When a free-standing (-111) slab of monoclinic (P21/c) ZrO2 with 6 cation layers (2 Zr of the outermost cation layer replaced by Ga, with 1 O vacancy, per 44 Å² cell, no adsorbates) is calculated with r²SCAN+rVV10 (remark: this method missed its lab check), the Ga dopant segregation energy referenced to the mid-film position, negative for favorable segregation is -0.745 eV per Ga.